{"formula": "bixbyite In2O3", "sg": "Ia-3", "case": "Zn on In's site, C2-symmetric In site, neutral, 1 unpaired electron, 1e20 defects/cm³", "xc": "PBEsol (partly with r2SCAN force constants) + T-matrix and Boltzmann transport", "remark": "the same calculation in r2SCAN missed its lab check; leaves out scattering by the defect's spin or reorientation; the change in the bonds probably reaches beyond the atoms calculated; sensitive to a small gap between the defect's levels", "κ_ph at T = 200 K [W/mK]": 19.4, "κ_ph at T = 400 K [W/mK]": 8.72, "κ_ph at T = 600 K [W/mK]": 5.87}
{"formula": "monoclinic HfO2", "sg": "P21/c", "case": "Au on Hf's site, charge -3, Au relaxed off the site, like an interstitial beside a vacancy, no free-carrier scattering, 1e20 defects/cm³, averaged over directions", "xc": "PBEsol (partly with r2SCAN force constants) + T-matrix and Boltzmann transport", "remark": "the same calculation in r2SCAN missed its lab check on dopants that give free carriers; the defect's scattering is probably a little low; the host's anharmonic force constants fit less well than usual", "κ_ph at T = 200 K [W/mK]": 10.6, "κ_ph at T = 400 K [W/mK]": 6.49, "κ_ph at T = 600 K [W/mK]": 4.87}
{"formula": "ZB InAs", "case": "substitutional lanthanum impurity at the indium site, neutral defects at 1e20 cm⁻³", "xc": "PBEsol (partly with r2SCAN force constants) + T-matrix and Boltzmann transport", "remark": "the same calculation in r2SCAN missed its lab check; from a small supercell, whose images affect the defect strongly; the host's gap nearly or wholly closes in this functional", "κ_ph at T = 200 K [W/mK]": 11.7, "κ_ph at T = 400 K [W/mK]": 6.71, "κ_ph at T = 600 K [W/mK]": 4.67}
{"formula": "4H-SiC", "case": "substitutional tantalum impurity at the carbon site, 4H phase, Ta displaced from the quasi-cubic C site into an interstitial-vacancy-like geometry, +3 charge state, 1×10²⁰ defects per cm³, without phonon-electron scattering, isotropic average", "xc": "HSE06 (partly with r2SCAN force constants) + T-matrix and Boltzmann transport", "remark": "the same calculation in r2SCAN missed its lab check on dopants that give free carriers; the defect's scattering is probably a little low; from a small supercell, whose images affect the defect strongly", "κ_ph at T = 200 K [W/mK]": 137, "κ_ph at T = 400 K [W/mK]": 78.4, "κ_ph at T = 600 K [W/mK]": 60.2}